First-principles data

compound & case & functional & remark & transition level above valence band (+2/+1) [eV] & transition level below conduction band (+2/+1) [eV] \\
\hline
3C-silicon carbide & Cr incorporated on the Si sublattice ($\mathrm{Cr_{Si}}$) & r2SCAN with HSE06 band edges & less sure for a partly filled d or f shell; a charge may not be stable; this method missed its lab check & 0.15 & 2.08 \\